First-principles data

Calculations on MoO(PhEt) adsorbed on Mo(321) precovered with 13.2 O per nm² (1.67 nm² cell, PhEt: ethylbenzene) with rev-vdW-DF2 (remark: the layer has a lower arrangement that the search missed) yield a shortest bond from adsorbate Mo to surface Mo of 2.52 Å, a shortest bond from adsorbate O to surface Mo of 2.10 Å, a longest C-C bond length within the adsorbate of 1.53 Å, a longest Mo-C bond length within the adsorbate of 2.44 Å and a Mo-O bond length within the adsorbate of 2.13 Å.